Calculated properties

low-density a-InGaZnO₄ (ρ = 5.53 g/cm³), O atom (bonded to 2 In, 1 Ga and 1 Zn; 2.57 Å from the defect) at an O vacancy holding one H (charge +1; as H on metal; the missing O was bonded to 2 In, 1 Ga and 1 Zn; nearest metals Ga at 1.8 Å, In at 2.2 Å, In at 2.6 Å, Zn at 3.6 Å and Zn at 3.7 Å) / r2SCAN meta-GGA (remark: such values missed their lab check; a learned potential made the glass; includes a lasting rearrangement of the glass) / C_Q(¹⁷O): 3.42 MHz / asymmetry parameter of the nuclear quadrupole interaction: 0.38